First-principles data

Compound, Space group, Case, Theory, Calculated band gap Eg [eV]
ordered Hg0.5Zn0.5Se, Cm, "(010) surface, 6.2 Å slab", HSE, 2.00